Calculated properties

Compound, Symmetry, Case, Theory, Result
monoclinic GeSi3C3Sn, "Pm, no. 6", -0.8% isotropic strain within the (010) plane, LDA, cell length a 5.586 Å; b lattice parameter 3.323 Å; lattice parameter c 5.808 Å; density 4.800 g cm⁻³; mean nearest-neighbor separation 1.959 Å; minimum distance from Ge to its nearest neighbors 2.261 Å
orthorhombic Pb2ZrTiO6, "Pmm2, no. 25", -2% axial strain in the [001] direction, PBE, cell length a 4.056 Å; b lattice parameter 8.024 Å; lattice parameter c 4.363 Å; density 7.595 g cm⁻³; mean nearest-neighbor separation 2.048 Å; minimum distance from Pb to its nearest neighbors 2.490 Å